Simulation summary

crystal, space group, system, measured, method, remark, surface energy σ [J/m^2]
Te, P3₁21, "(0001) surface, 10.0 Å thin film", -, DFT (PBEsol), -, 0.49
Cu₄OS, P4̄3m, "(110) surface, 6.4 Å thin film", -, PBE+U, -, 0.61
GeSiC, C2/m, "(010) surface, 5.1 Å thin film", -, DFT (PBE), -, 1.12
C54-TiSi₂, -, "(001) surface, 4.3 Å thin film", -, DFT (LDA), doubtful: it includes the strain energy of another functional's geometry, 2.14
NbPO₅, P4/nmm, "(100) surface, 12.9 Å thin film", -, DFT (PBEsol), -, 1.23
beta-Si3N4, P63/m, "(0001) surface, 5.8 Å film", Si3N4 (phase not stated): mean surface energy = 1.8 J/m² (clean powder), WC, -, 2.90
AlGaInP₃, P3m1, "(112̄0) surface, 4.0 Å thin film", -, WC, doubtful: it includes the strain energy of another functional's geometry, 0.65
ilmenite-type KSbO₃, -, "(101̄1) surface, 13.6 Å thin film", -, SevenNet-l3i5+D3(BJ) (machine-learned potential), -, 0.91
PtRu₂, Immm, "(010) surface, 9.6 Å thin film", -, SevenNet-l3i5 (machine-learned potential), -, 2.68
TiSi, Cmmm, "(010) surface, 4.1 Å film", -, DFT (r2SCAN), -, 1.06
Au₃K₂, Immm, "(100) surface, 4.8 Å thin film", -, DFT (r2SCAN), -, 0.43
AlN, F4̄3m, "(110) surface, 4.6 Å thin film", -, DFT (LDA), -, 2.70
RuB2, Pmmn, "(100) surface, 5.7 Å film", -, DFT (r2SCAN), -, 2.67
TaAsP, C2/m, "(100) surface, 12.0 Å thin film", -, MACE-MPA-0+D3(BJ) (machine-learned potential), -, 2.00
Hf₂CN, R3̄m, "(112̄0) surface, 8.1 Å thin film", -, DFT (PBEsol), -, 3.45
WC-type MoN, P-6m2, "(11-20) surface, 10.1 Å film", -, PBE+rVV10L, doubtful: it includes the strain energy of another functional's geometry, 2.30
GaInAsSb, Pmm2, "(010) surface, 6.6 Å thin film", -, DFT (PBE), -, 0.44
HgCd₂SeTe₂, Imm2, "(010) surface, 6.9 Å thin film", -, DFT (PBE), -, 0.19
TaHfSi, Amm2, "(010) surface, 7.1 Å thin film", -, DFT (PBEsol), doubtful: it includes the strain energy of another functional's geometry, 2.30
ordered Zr₀.₂Ti₀.₈N, Immm, "(001) surface, 15.2 Å thin film", -, SevenNet-l3i5 (machine-learned potential), -, 2.54
ordered Mg₀.₅Zn₀.₅O, Cmmm, "(010) surface, 11.6 Å thin film", -, rigid-ion Morse (force field), -, 2.92
TiPtSi2, Pmn21, "(100) surface, 4.0 Å film", -, MACE-MPA-0 (machine-learned potential), -, 1.17
SnP, I4mm, "(110) surface, 13.5 Å film", -, PET-MAD-S 1.6 (machine-learned potential), -, 0.51
PbSO₃, Pnma, "(001) surface, 6.8 Å thin film", -, DFT (LDA), doubtful: it includes the strain energy of another functional's geometry, 0.35
SnAg₃P₇, P2₁/m, "(010) surface, 5.5 Å thin film", -, DFT (PBEsol), -, 0.79
ordered Mg₀.₂₅Zn₀.₇₅O, Amm2, "(010) surface, 11.9 Å thin film", -, SevenNet-0 (machine-learned potential), -, 2.41
Ni₄LuAs₂, P4₂/mnm, "(001) surface, 9.3 Å thin film", -, DFT (PBE), doubtful: it includes the strain energy of another functional's geometry, 1.52
zinc-blende AlP, F-43m, "(110) surface, 11.6 Å film", -, PET-MAD-S 1.6 (machine-learned potential), -, 0.98
AlB2-type Al₂Th, -, "(112̄0) surface, 4.4 Å thin film", -, BLYP, doubtful: it includes the strain energy of another functional's geometry, 1.06
SrSi2, P4132, "(001) surface, 8.2 Å film", -, AM05, doubtful: it includes the strain energy of another functional's geometry, 0.94
rock salt HfC, Fm3̄m, "(001) surface, 16.3 Å thin film", "HfC (phase not stated): mean surface energy = 2.13 J/m² (1723 K, multiphase equilibrium)", PET-OMat-S (machine-learned potential), -, 1.72
MnCrTe₂, P4/mmm, "(110) surface, 8.6 Å thin film", -, DFT (LDA), doubtful: it includes the strain energy of another functional's geometry, 0.60